DFT results

CoPtCuAl5 (space group P4mm), (110) surface, 6.0 Å film; HSE06 hybrid DFT; total magnetic moment per atom: 0.16 μB per atom
Al1 Cd1 Mn2 Ni12 (space group I4/mmm); DFT (PBEsol); total magnetic moment per atom: 0.64 μB per atom
Au5 Sc1 (space group P-62m); r2SCAN meta-GGA; near-Fermi-level density of states (DOS, window half-width ≈ 0.4 eV): 0.487 states/eV per atom
Bi5 La3 Mg1 (space group P6_3/mcm), Mn-for-Mg substitution, substituted fraction x = 1/4; DFT (PBEsol); cell parameter a: 9.679 Å; cell length c: 6.491 Å; avg. dopant–NN distance (8 neighbors): 2.994 Å; ΔV/V (per-atom volumes): -0.782 %
Br2 Lu1 S2 Sc1 (space group Pmm2), 2D sheet, 2-layer stack; HSE06+D3(BJ); computed smallest valence-to-conduction band gap at the same k-point: 3.351 eV; orientationally averaged effective hole mass (harmonic average): 0.452 m₀
tetrataenite (NiFe), W-for-Fe substitution, substituted fraction x = 1/16; DFT (PBEsol); substitutional energy: 0.14 eV
Hf3 Rh2 Zr1 (space group P4/mmm); DFT-LDA; near-Fermi-level density of states (DOS, window half-width ≈ 0.4 eV): 0.862 states/eV per atom
Ca3 Cl2 Cu2 O4 (space group I4/mmm); DFT (PBEsol); near-Fermi-level density of states (DOS, window half-width ≈ 0.4 eV): 0.147 states/eV per atom